Crystal & System & Theory & Average effective coordination number of Sr & Mean bond length at Sr sites [Å] & Average effective coordination number of Hf & Mean bond length at Hf sites [Å] & Average effective coordination number of Mo & Mean bond length at Mo sites [Å] \\
\hline
Sr-Mo co-doped m-HfO2 (P21/c), 3.12 cat% Sr and 3.12 cat% Mo & stress-free, one quasi-random Hf30SrMoO64 cell & r2SCAN+rVV10 & 6.7 & 2.363 & 6.7 & 2.126 & 6.0 & 1.963 \\